First-principles data

m-HfO2, N-for-O substitution next to an In-for-Hf substitution, charge +1, spin 1/2, on the O site with 3 Hf at a mean 2.08 Å, about C1 symmetry, nucleus: In with 6 O at 2.09 to 2.31 Å, part of the defect, 3.1 Å from the atom with the most spin; DD-PBE0 on HSE06 geometries (remark: the isotropic part lacks core polarization); ¹¹⁵In isotropic hyperfine constant 1.47 MHz; ¹¹⁵In anisotropic HF coupling A_aniso (A∥ = A_iso + 2A_aniso) 0.45 MHz
bixbyite In2O3 [Ia-3], interstitial F next to a Mo-for-In substitution, charge 0, spin 1, on the In site with 6 O at a mean 2.19 Å, about C1 symmetry, nucleus: In with 6 O at 2.13 to 2.25 Å, 3.34 Å from the atom with the most spin; PBEsol on HSE06 geometries (remark: rough, as it's sensitive to the k-mesh; the isotropic part lacks core polarization); ¹¹⁵In isotropic hyperfine constant 90.2 MHz; ¹¹⁵In anisotropic HF coupling A_aniso (A∥ = A_iso + 2A_aniso) 2.39 MHz
zinc blende InP [F-43m], P vacancy next to a C-for-P substitution, charge +1, spin 1/2, about Cs symmetry, nucleus: In with 4 P at 2.55 to 2.59 Å, 4.11 Å from the atom with the most spin, mean of 2 alike; DFT-HSE06 (remark: this charge is never the stable one; the isotropic part lacks core polarization); ¹¹⁵In isotropic hyperfine constant 57.1 MHz; ¹¹⁵In anisotropic HF coupling A_aniso (A∥ = A_iso + 2A_aniso) 3.58 MHz
InGaZnO4 [P2/m], O vacancy next to a Zn antisite on the Ga site, Ga and Zn ordered in rows, charge 0, spin 1/2, on the O site with 2 Ga and 2 Zn at a mean 1.99 Å, about Cs symmetry, nucleus: In with 6 O at 2.15 to 2.23 Å, 3.56 Å from the atom with the most spin, mean of 2 alike; DFT-HSE06 (remark: this charge is never the stable one; the isotropic part lacks core polarization); ¹¹⁵In isotropic hyperfine constant 63.7 MHz; ¹¹⁵In anisotropic HF coupling A_aniso (A∥ = A_iso + 2A_aniso) 1.20 MHz